Simulation summary

TiZrSeTe₃ (space group P3m1) | r2SCAN+rVV10 | unit-cell parameter a: 3.786 Å | c-axis lattice parameter: 13.71 Å | density: 5.863 g cm⁻³ | ⟨dNN⟩: 2.784 Å
Fe₃Cu (space group P6₃/mmc) | DFT-HSE06 | lowest Γ-point phonon frequency excluding acoustic modes (imaginary reported as negative): 76.16 1/cm
Cs3Li3Sb2 (space group R-3m) | r2SCAN+D3(BJ)-ATM | calculated minimum vertical band gap: 1.849 eV
ZrLiAg (space group P4/nmm) | DFT-r2SCAN | density: 6.041 g cm⁻³ | ⟨dNN⟩: 2.771 Å | unit-cell parameter a: 3.220 Å | c-axis lattice parameter: 10.92 Å | ⟨dNN⟩ (Li site, 14-fold coordination): 3.112 Å